Simulation summary

orthorhombic ZnGeN₂ [Ima2, orthorhombic] / PBEsol / formation enthalpy 0.1 eV/atom
RuSi [P213], on the lattice of CoSi / PBEsol / K0 571 GPa
CuGaSeTe [P3m1] / PET-MAD-S 1.6 (machine-learned potential) (remark: without LO-TO splitting) / highest-frequency Γ mode without LO–TO splitting 277 cm⁻¹
trigonal Cu₂Au [P3̄m1, trigonal] / PBE / cell parameter a 2.782 angstrom / cell length c 6.429 angstrom / D_calc 12.49 g/cm³ / nearest-neighbor distance averaged over all atoms 2.601 angstrom
tetragonal ordered AlP₀.₆As₀.₄ [I4̄m2, tetragonal] / GFN1-xTB (tight binding) / volume per atom 21 Å^3/atom
tetragonal InAgO₂ [P4mm, tetragonal] / PBE+D3(BJ) / theoretical Eg 0.0 eV; vs lab value: InAgO2 (R-3m): band gap 2.0 eV
Ni6InSn [P4/mmm] / MACE-MPA-0 (machine-learned potential) / K0 161 GPa
triclinic ordered Sn₀.₂₅Ge₀.₂₅Si₀.₅O₂ [P1, triclinic], -3% biaxial strain in the (001) plane / r2SCAN / E_strain 5.960 meV per atom / mean biaxial stress (tension positive) -1.673 GPa